Simulation summary

* Ba2Ni3Te2O12 in #146: r²SCAN+U density 5.42 g/cm³
* double perovskite La2FeCrO6 in #14: r²SCAN+rVV10 density 6.76 g/cm³, energy above competing phases 8 meV/atom, cohesive energy 6.47 eV/atom